Calculated properties

Q: What does GGA-PBE give for B1 CsF (+2% biaxial strain in the (001) plane)?
A: The min. optical phonon freq. at Γ (imag. as negative) is 80.48 cm^-1.

Task: estimate the HSE06+D3(BJ) result for Al4TeSeS2 in P3m1 (+1.5% uniaxial strain along [1-100]).
Answer: computed smallest direct gap 1.813 eV